Simulation summary

CaMg2Al2N4 in Cm / PET-MAD-S 1.6 (machine-learned potential) (remark: without LO-TO splitting) / highest-frequency Γ mode without LO–TO splitting 807 cm-1
Li2AgAsS4 in I-42m / optB88-vdW / V/N 21.0 A^3/atom